First-principles data

A (001)-oriented surface of VTi2C2 (space group C2/m, monoclinic) (5.5 Å film) was studied in PBEsol+DMFT, where its largest persistent d-electron local moment in the paramagnet equals 0.472 μ_B, its instantaneous d-shell moment (maximum over sites) equals 1.891 μ_B and its quasiparticle mass enhancement equals 1.277. Within PET-OMat-S (machine-learned potential), InCu4Au4 (space group I4/m, tetragonal) (remark: doubtful: it relaxed to a cell whose proportions differ from the given one's by over 8%) is found to have a B_0 of 115 GPa. A neutral Mg-on-Au antisite in BaMgAuZn (space group R3m) (32-atom cell) was studied in DFT (r2SCAN), where its density of states within about 0.4 eV of the Fermi energy equals 0.583 states/eV per atom. Within HSE12s, a (001)-oriented surface of ZrLaTe3 (space group C2/m, monoclinic) (9.4 Å film) is found to have a computed band gap of 0.00 eV. Within DFT-PBEsol, Ni3NbTi4Ge4 (space group Pm, monoclinic) is found to have a density of states within about 0.4 eV of the Fermi energy of 0.703 states/eV per atom. A (010)-oriented surface of Al2Fe3 (space group Fdd2, orthorhombic) (12.3 Å film) was studied in PBEsol+DMFT, where its largest persistent d-electron local moment in the paramagnet equals 2.107 μ_B and its instantaneous d-shell moment (maximum over sites) equals 2.472 μ_B. A (001)-oriented surface of Mo2Nb (space group I4/mmm, tetragonal) (9.5 Å film) was studied in optPBE-vdW, where its density of states within about 0.2 eV of the Fermi energy equals 1.689 states/eV per atom. A (10-10)-oriented surface of InFe3 (space group P63/mmc, hexagonal) (9.3 Å film) was studied in MACE-MPA-0 (machine-learned potential), where its surface energy equals 1.14 J/m².